Calculated properties

crystal & system & method & quadrupole coupling eQVzz/h of ¹⁴N [MHz] & net spin on the atom (in its Voronoi cell) [electrons] \\
\hline
wurtzite aluminium nitride & Ga(Al)–Vac(Al) pair, charge -2, spin 1/2, about Cs symmetry, nucleus: N with 4 Al at 1.89 to 1.90 Å, 2.89 Å from the atom with the most spin, mean of 2 alike & r²SCAN on HSE06 geometries & -0.07 & 0.037 \\